Calculated properties

We ran HSE on BaRh2F12 (P-1) and found that its computed E_g^dir is 2.03 eV.

When Sr2RhSnO6 (P21/c, monoclinic) is calculated with HSE, the computed E_g^dir is 1.70 eV.

We ran HSE on Na3Li2SbO5 (C2/m) and found that its computed E_g^dir is 4.35 eV, its computed band gap with SOC is 4.02 eV and its computed lowest direct bandgap including spin-orbit interaction is 4.36 eV.

We ran HSE on Ra2ZnSb2 (Ibam) and found that its computed E_g^dir is 1.10 eV, its computed band gap with SOC is 0.78 eV and its computed lowest direct bandgap including spin-orbit interaction is 0.92 eV.